hexagonal HMgN (P6/m), O_N center, on the 6j site with fractional coordinates 0.14, 0.63, 0
functional: r²SCAN with HSE06 band edges
(+/−) CTL above the VBM: 2.85 eV
(+/−) CTL below the CBM: 0.66 eV